First-principles data

At the PBEsol level, Ag segregated at the fcc Rh Σ5 (210)[001] symmetric tilt GB (1.24 solute atoms per nm²) (remark: the same calculation in r2SCAN missed its lab check) shows a segregation energy at the most favorable segregation site, referenced to the lowest-energy bulk Rh site (negative means segregation is favorable) of -0.79 eV.